DFT results

1. HfN in Fm-3m, vacancy-mediated Sb diffusion, N-substitutional, in a pair with V_N, rich limits at Δμ_i = 0 or zero vacancy formation energy, whichever is reached first, without other compounds: RPBE on r2SCAN geometries (remark: the same calculation in r2SCAN missed its lab check; diffusion in real samples may be far faster) activation energy of diffusion with equilibrium vacancies, Hf-rich 2.60 eV, activation energy of diffusion with equilibrium vacancies, N-rich 3.36 eV
2. Nb4N3 in I4/mmm, vacancy-mediated In diffusion, Nb-substitutional, in a pair with V_Nb, rich limits at Δμ_i = 0 or zero vacancy formation energy, whichever is reached first, without other compounds: r2SCAN (remark: this method missed its lab check; diffusion in real samples may be far faster) activation energy of diffusion with equilibrium vacancies, Nb-rich 4.92 eV, activation energy of diffusion with equilibrium vacancies, N-rich 3.29 eV
3. Mo3Al in Pm-3n, Sn migration by the vacancy mechanism, on Mo's site, paired with a vacancy of Mo, rich limits set by the pure elements or spontaneous vacancies, ignoring other compounds: optB86b-vdW on r2SCAN geometries (remark: the same calculation in r2SCAN missed its lab check; an upper bound; diffusion in real samples may be far faster) activation energy of diffusion with equilibrium vacancies, Mo-rich 5.53 eV, activation energy of diffusion with equilibrium vacancies, Al-rich 5.22 eV
4. Mo3Si in Pm-3n, vacancy-mediated Fe diffusion, Mo-substitutional, in a pair with V_Mo, rich limits at Δμ_i = 0 or zero vacancy formation energy, whichever is reached first, without other compounds: optB86b-vdW on r2SCAN geometries (remark: the same calculation in r2SCAN missed its lab check; an upper bound; diffusion in real samples may be far faster) activation energy of diffusion with equilibrium vacancies, Mo-rich 4.16 eV, activation energy of diffusion with equilibrium vacancies, Si-rich 3.75 eV